First-principles data

Task: estimate the r2SCAN+rVV10 result for the reaction Si-H* + Mn(iPr-amd)2 → Si-Mn(iPr-amd)* + HiPr-amd (ligand exchange on a hydrogen-ended surface; iPr-amd = N,N'-diisopropylacetamidinato) on silicon (100)-(2×1) surface, dimer dangling bonds each saturated by one H (surface supercell of 1.18 nm²) (remark: not checked against measurements).
Answer: adsorption energy before reaction (negative if bound) -0.82 eV, reaction energy (from the separated reactants to the separated products) 0.48 eV, reaction energy (from the separated reactants to the separated products, at the best site found) 0.30 eV, reaction energy (from the separated reactants to the adsorbed products, before desorption) -1.13 eV and desorption energy of the gaseous product 1.61 eV

Task: estimate the RPBE//r2SCAN+rVV10 result for the etch step (*O)3Si(OH) + H2O(g) → (*O)2Si(OH)2 + *OH (H2O breaking the Si-O back bond, with a neighbouring group of the surface as the proton's relay) on amorphous SiO2 with 1.4 × 10¹⁴ free OH groups/cm² (Si site, reactant r(Si-O) = 1.62, 1.64, 1.64, 1.66 Å, rupture of the 1.64 Å bond, A_cell = 1.45 nm²) (remark: not checked against measurements; one patch of a glass that a learned potential made; one site of one small amorphous model; the surface is metastable, as it has a lower form).
Answer: adsorption energy before reaction (negative if bound) -0.56 eV and reaction energy (from the separated reactants to the product, at the best site found) -1.23 eV